rev-vdW-DF2 gives O* on Ru(10-10) (least tightly bound of 3 adsorbed O per cell (4.3 per nm²), on its energetically most favorable site, with the others kept on the surface) an O height above the topmost atoms of the clean surface of 1.08 Å, a nearest-neighbor O–Ru distance of 1.99 Å, a d(O–O) to the nearest other atom of the adlayer of 2.94 Å and a Bader effective charge of O of -0.79 e.